Computed values

Q: What does r2SCAN+rVV10 give for monoclinic Ba4IrI2Br in P2/m?
A: The enthalpy of formation is -1.37 eV per atom.

Task: estimate the r²SCAN result for orthorhombic LaCe3O4Se3 in Amm2.
Answer: net spin moment 0.09 μB/atom

Q: What does r2SCAN shifted to the HSE06 gap give for monoclinic BaLa2TeO7 in P21/c?
A: The 589 nm refractive index along an indicatrix axis inclined at 4° to a is 1.99, the b-axis refractive index at 589 nm is 2.01 and the refractive index (589 nm, nearly ⊥ ab plane) is 2.02.

Q: What does r2SCAN+U give for hexagonal perovskite Ba3NiIr2O9?
A: The ħω_p is 1.13 eV, the r.m.s. Fermi speed is 1.18 ×10⁵ m/s, the λ × ρ0 is 52.5 ×10⁻¹⁶ Ω m², the minimum unscreened plasma frequency is 0.56 eV, the ħω_p (max) is 1.79 eV and the figure of merit ρλ along the optimal transport axis is 22.6 ×10⁻¹⁶ Ω m².